{"formula": "an adatom of Nb on free-standing monolayer 2H-WSe2", "xc": "HSE06", "remark": "a charge is only barely stable", "highest stable charge state [e]": 1, "minimum stable defect charge q_min [e]": -1}
{"formula": "AlInP2", "sg": "No. 115", "case": "Sn(Al) defect", "xc": "DD-RSH-CAM", "remark": "a lower state may be missing; a further charge may be stable; this method missed its lab check", "maximum stable charge state [e]": 1}
{"formula": "Al8SbAs7", "sg": "No. 216", "case": "Ni(i) defect, chemically ordered alloy", "xc": "r2SCAN with HSE06 band edges", "remark": "a lower state may be missing", "maximum stable charge state [e]": 1, "lowest stable charge state q [e]": 0.00}
{"formula": "AlGa3P4", "sg": "No. 215", "case": "Bi(Ga) defect, chemically ordered alloy", "xc": "DD-RSH-CAM", "remark": "a further charge may be stable", "maximum stable charge state [e]": 2, "lowest stable charge state q [e]": 0.00}
{"formula": "Zn7MgSe8", "sg": "No. 216", "case": "K(i) defect, chemically ordered alloy", "xc": "r2SCAN with HSE06 band edges", "remark": "a lower state may be missing", "maximum stable charge state [e]": 1, "lowest stable charge state q [e]": 0.00}
{"formula": "HZO (HfZrO4)", "sg": "No. 2", "case": "Ce(Hf) defect, chemically ordered alloy", "xc": "r2SCAN with HSE06 band edges", "remark": "a further charge may be stable; not checked against measurements", "maximum stable charge state [e]": 0.00, "lowest stable charge state q [e]": -1}
{"formula": "luzonite-type AlGa3As4", "case": "Ti(i) defect, chemically ordered alloy", "xc": "DD-RSH-CAM", "remark": "a lower state may be missing; a further charge may be stable; this method missed its lab check", "maximum stable charge state [e]": 2, "lowest stable charge state q [e]": 0.00}
{"formula": "ferroelectric strontium bismuth tantalate", "case": "B(i) defect", "xc": "DD-RSH-CAM", "remark": "a lower state may be missing; a further charge may be stable; this method missed its lab check", "maximum stable charge state [e]": 3, "lowest stable charge state q [e]": 0.00}
{"formula": "t-hafnium oxide", "case": "Cd(Hf) defect", "xc": "HSE06", "remark": "a further charge may be stable", "maximum stable charge state [e]": 0.00, "lowest stable charge state q [e]": -2}
{"formula": "β-gallium oxide", "sg": "No. 12", "case": "Be(Ga) defect, Wyckoff position 4i, 4-fold coordinated by O, average bond length 1.85 Å", "xc": "DD-RSH-CAM", "remark": "a further charge may be stable; this method missed its lab check", "maximum stable charge state [e]": 2}
{"formula": "wurtzite beryllium oxide", "sg": "No. 186", "case": "Ti(i) defect", "xc": "DD-RSH-CAM", "remark": "a lower state may be missing; a further charge may be stable; this method missed its lab check", "maximum stable charge state [e]": 4, "lowest stable charge state q [e]": -4}
{"formula": "cubic La2O3", "sg": "Ia-3", "case": "Hf on La's site, on the 8a site with 6 O neighbours at a mean 2.45 Å", "xc": "r2SCAN with HSE06 band edges", "remark": "a lower state may be missing; a further charge may be stable; this method missed its lab check", "maximum stable charge state [e]": 1}